DFT results

Compound	Case	Functional	Remark	Y 3d5/2 chemical shift referenced to the substrate's own Y 3d5/2 line [eV]
bare bixbyite Y2O3(111)	surface Y atom (bonded to 5 O, and to Cl of the adsorbate; 0.8 Å below the adsorbate-free surface's top heavy atom; one of 3 alike) beside reacted MoO2Cl2 (split into ClMoO2 (on O and Y) and Cl (on Y)), coverage 0.52 per nm²	PBEsol ΔSCF on r2SCAN+rVV10 geometries	its lab check passed, but had no case like this; other products may be lower; less sure for a transition metal in a compound	0.12